Calculated properties

ordered In0.75Al0.25P [R-3m, No. 166], (11-20) surface, d_slab = 9.5 Å by MS-PBEl => E_vac − E_F 4.79 eV
silver thioarsenate [Pmn21, No. 31] by HSE (remark: doubtful) => calculated maximum bandgap in the neighbourhood of the Fermi energy 1.651 eV
Zr2WSi2 [P4/mbm, No. 127], (100) surface, d_slab = 13.3 Å by r²SCAN => E_vac − E_F 3.91 eV
Ti5C3Si2 [C2/m, No. 12] by PET-MAD-S 1.6 (machine-learned potential) => cell volume per atom 12.4 Å³/atom
Li2IrI3Br3 [P1, No. 1] by LAK (remark: doubtful: it includes the strain energy of another functional's geometry) => alloy formation enthalpy from the P-31m parent compounds Li2IrBr6 and Li2IrI6 -0.755 meV atom⁻¹
In4P2AsSb [Cm, No. 8], Ge_P defect (site 3 of 4), 1 of 8 replaced by r²SCAN => substitution energy E_sub 1.30 eV
trinickel silicide [Pm-3m, No. 221], Pd_Si defect, 1 of 8 replaced by GGA-PBEsol (remark: doubtful: two programs disagree under PBEsol) => net spin magnetization integrated over the cell 0.476 μ_B
Hf3Se [Cmcm, No. 63], (110) surface, d_slab = 10.1 Å by HSE (remark: doubtful: it includes the strain energy of another functional's geometry) => surface energy per unit area 1.76 J/m²
Ta2Pd3 [I4/mmm, No. 139], vanadium substituting for Ta, 1 of 10 replaced by r²SCAN => mean density of states in a window of roughly ±0.4 eV centred on E_F 0.686 states/eV per atom
CdHgSSe [Cm] by r²SCAN => cell volume per atom 27.5 Å³/atom
TiRuSi [Pnma, No. 62], Al_Si defect, 1 of 8 replaced by GGA-PBEsol => mean density of states in a window of roughly ±0.4 eV centred on E_F 0.592 states/eV per atom
Cs4SeSO6 [P3m1, No. 156] by HSE => crystal density 4.119 g cm⁻³, nearest-neighbor distance averaged over all atoms 2.134 angstrom, a-axis length 6.575 angstrom, length of lattice vector c 7.955 angstrom, avg. distance from S to its 3 NNs 1.520 angstrom, avg. distance from Se to its 3 NNs 1.690 angstrom
MgPd8 [I4/mmm, No. 139] by GGA-PBEsol => cell volume per atom 14.7 Å³/atom
TiV5W2 [I4/mmm, No. 139], Sc_Ti defect, 1 of 4 replaced by HSE => mean density of states in a window of roughly ±0.4 eV centred on E_F 1.034 states/eV per atom
PtPdCu2 [Fm-3m], (110) surface, 6.3 Å film by r²SCAN => nearest-neighbor distance averaged over all atoms 2.560 angstrom, distance between the top and bottom atomic planes of the slab 4.227 angstrom, shortest nearest-neighbor distance 2.547 angstrom
MgCd2HgS4 [Pm], neutral Mg vacancy, 32-atom cell, from the pure elements by r²SCAN => formation enthalpy 6.24 eV
Zr3Cr8Al [P3m1, No. 156], Hf_Zr defect (next to 12 Cr and 4 Zr), 1 of 9 replaced by r²SCAN-L => mean density of states in a window of roughly ±0.4 eV centred on E_F 1.015 states/eV per atom
HfSnSi2O8 [Cmmm, No. 65] by rev-vdW-DF2 => calculated maximum bandgap in the neighbourhood of the Fermi energy 2.865 eV, calculated HOMO-LUMO energy gap ΔE_HL 2.865 eV
Sc3RhIn3Sn2 [P-62m], (10-10) surface, 6.3 Å film by HSE (remark: doubtful: it includes the strain energy of another functional's geometry) => surface energy per unit area 0.89 J/m²
Fe5Co7 [P3m1, No. 156], Mn_Co defect (site 7 of 7), 14.3% Mn substitution by DFT-LDA (remark: doubtful) => mean density of states in a window of roughly ±0.4 eV centred on E_F 1.550 states/eV per atom, electron spin polarization in an energy window around E_F -18.30 %, net spin magnetization integrated over the cell 17.69 μ_B, highest spin magnetic moment among all atomic sites 2.286 μ_B
La2PdCu3As4 [P-4m2, No. 115] by vdW-DF2 => mean density of states in a window of roughly ±0.4 eV centred on E_F 0.336 states/eV per atom
Cr2NbMoN4 [P3m1, No. 156] by HSE => calculated bandgap energy 0.00 eV
Y2SSe2 [Cmcm], neutral Y vacancy (6-fold site), 30-atom cell, from the pure elements by HSE (remark: doubtful: it includes the strain energy of another functional's geometry) => formation enthalpy 7.56 eV
NbWC2 [Imm2] by DFT-LDA (remark: doubtful: it includes the strain energy of another functional's geometry) => alloy formation enthalpy from the P-6m2 parent compounds WC and NbC 5.436 meV atom⁻¹